[HISS] monoclinic HfO₂, Mo replacing Hf (MoHf), net spin 1 μB at charge +1 and 2 μB at charge 0 (remark: the host also self-traps holes; from an extrapolated curve; such barriers missed their lab check, and real ones can be far lower): classical capture barrier from the configuration-coordinate curves (hole capture at charge 0) = 0.95 eV
[DD-r2SCAN] Si, substitutional Au (AuSi), net spin 2 μB at charge +1 and 1 μB at charge 0 (remark: the spin is unsure; the carrier changes its orbital on the way; from an extrapolated curve; such barriers missed their lab check, and real ones can be far lower): classical capture barrier from the configuration-coordinate curves (hole capture at charge 0) = 0.04 eV